DFT results

With DFT (r2SCAN), we obtain for hexagonal WMoB8 (P-6m2) a mass density of 7.38 g/cm3, an energy relative to competing phases of 8 meV/atom, an energy of cohesion of 6.56 eV/atom and an electronic DOS g(E_F) of 0.10 per eV per atom. With r²SCAN+U, with HSE06's ε∞, we obtain for kutnohorite CaMn(CO3)2 a highest Γ-point phonon frequency including LO–TO splitting of 1568 cm^-1 and a 1/ε_∞ − 1/ε_0 of 0.245. In experiments on SnS (Pnma), the cohesive energy is 682 kJ/mol (heats of formation). In experiments on SnS (herzenbergite, GeS type, Pnma), the density is 5.197 g/cm³ (298 K, X-ray diffraction). Calculations on orthorhombic SnS (Pca21) with r²SCAN+rVV10 yield a mass density of 4.63 g/cm3 and an energy of cohesion of 3.74 eV/atom. Calculations on dolomite-type MgSn(BO3)2 (temperature: 300, grain: 20) with hybrid DFT (HSE06) yield a BTE-calculated κ_latt in the direction of easiest heat flow at 300 K (DFT-HSE06) of 15.97 W/(m K), an average lattice thermal conductivity without isotope scattering at 300 K from the Boltzmann transport equation using HSE06 of 14.93 W/(m K), a proportion of heat-carrying phonon scattering due to 4-phonon interactions at 300 K (Peierls-Boltzmann equation, HSE06 hybrid functional) of 3.1 %, a mean free path above which phonons carry half of the heat at 300 K (Boltzmann transport, HSE06) of 52.9 nm, a lattice thermal conductivity κ_a at 300 K (Boltzmann transport, HSE06 hybrid functional) of 15.97 W/(m K) and a lattice thermal conductivity along the b axis at 300 K from the Boltzmann transport equation with HSE06 of 15.97 W/(m K). With hybrid DFT (HSE06), we obtain for Ba4Ga6O12Te (I-43m) (temperature: 300) a largest principal value of the lattice thermal conductivity tensor at 300 K (HSE06) of 1.52 W/(m K), an average lattice thermal conductivity without isotope scattering at 300 K from the Boltzmann transport equation using HSE06 of 1.55 W/(m K), a proportion of heat-carrying phonon scattering due to 4-phonon interactions at 300 K (Peierls-Boltzmann equation, HSE06 hybrid functional) of 13.2 %, a mean free path above which phonons carry half of the heat at 300 K (Boltzmann transport, HSE06) of 28.5 nm, a lattice thermal conductivity κ_a at 300 K (Boltzmann transport, HSE06 hybrid functional) of 1.52 W/(m K) and a lattice thermal conductivity along the b axis at 300 K from the Boltzmann transport equation with HSE06 of 1.52 W/(m K). Calculations on orthorhombic GaAsO4 (Cmmm) with harmonic phonons in HSE06 (as a correction to r²SCAN's) yield a lowest HSE06 optical phonon frequency at Γ (negative if imaginary) of 151 cm^-1, a maximum HSE06 phonon frequency at Γ (no NAC) of 851 cm^-1, a HSE06 frequency of the softest primitive-cell-doubling mode (negative values denote imaginary frequencies) of 97 cm^-1, a wavenumber of the largest imaginary mode at the HSE06 level (written as negative, 0 if absent) of 0 cm^-1, a HSE06 maximum phonon frequency ω_max of 888 cm^-1 and an average phonon frequency (HSE06) of 445 cm^-1. Calculations on Ag2ZnGeTe4 (Pc) with hybrid DFT (HSE06) yield a calculated minimum direct band gap of 0.96 eV. With r²SCAN0, we obtain for orthorhombic Rb2HfO3 (Cmc21) a calculated minimum direct band gap of 5.51 eV, a mass density of 4.81 g/cm3 and an energy relative to competing phases of 92 meV/atom. With Boltzmann equation in PET-MAD, on a structure that the potential relaxed and DFT didn't, we obtain for trigonal Mg2SeS (P3m1) (temperature: 300) an average κ_L at 300 K (MLIP, BTE) of 18.98 W/(m K), a lattice thermal conductivity along the most conductive direction at 300 K from the Boltzmann transport equation with a machine-learned potential of 21.03 W/(m K), a κ_L along the lowest-κ direction at 300 K (MLIP, BTE) of 14.89 W/(m K), a MLIP-based Boltzmann-transport lattice thermal conductivity anisotropy (highest/lowest direction) at 300 K of 1.41, an average isotopically pure lattice thermal conductivity at 300 K (BTE, machine-learning potential) of 20.30 W/(m K) and a MLIP-predicted mean relative line width of the phonon modes at 300 K from the Peierls-Boltzmann equation of 0.72 %. Calculations on trigonal ZnAl4P4S (P3m1) (temperature: 300, grain: 20) with DFT (r2SCAN) yield a r2SCAN Boltzmann-transport lattice thermal conductivity κ_l along the best-conducting direction at 300 K of 33.15 W/(m K), a mean κ_lat at 300 K with no phonon–isotope scattering (r2SCAN phonon BTE) of 27.61 W/(m K), a four-phonon scattering rate of heat-carrying phonons normalized to their total rate at 300 K (Boltzmann equation, r2SCAN functional) of 10.0 %, a Λ at κ_cum/κ_L = 0.5 (r2SCAN phonon BTE, 300 K) of 90.7 nm, a lattice thermal conductivity along the a axis at 300 K from the Boltzmann transport equation with r2SCAN of 33.15 W/(m K) and a component of the lattice thermal conductivity tensor along b at 300 K (DFT-r2SCAN, BTE) of 33.15 W/(m K). With hybrid DFT (HSE06), we obtain for tetragonal Be2Si8C9 (P-4m2) a calculated minimum direct band gap of 1.17 eV. With r²SCAN+rVV10, we obtain for rhombohedral MgZnAsI (R-3m) (temperature: 300) a c-axis lattice thermal conductivity at 300 K from the Boltzmann transport equation with r2SCAN of 0.68 W/(m K).